Simulation summary

formula; space group; system; method; result
HfPdFeGa; I-4m2; +1.2% shear strain between [001] and [110]; r²SCAN; "DOS within ~0.4 eV of E_F 0.587 states/eV per atom; highest spin magnetic moment among all atomic sites 2.047 μB; elastic strain energy 0.499 meV atom⁻¹; shear stress τ 0.924 GPa"
Zn₄S₃Te; R3m; external pressure of 4 GPa; HSE06; "lattice constant a 3.895 Å; c-axis length 38.28 Å; density 4.807 g cm⁻³; nearest-neighbor distance averaged over all atoms 2.342 Å; shortest S–X distance (X in the first shell) 2.291 Å; maximum distance from S to its first-shell neighbors 2.355 Å"